Crystal, Space group, System, Theory, Computed E_gap [eV], experimental value
SiSe2, "I-42d, no. 122", +1.2% biaxial strain in the (001) plane, hybrid DFT (HSE06), 3.46, unstrained SiSe2 (phase not stated): band gap 2.4 eV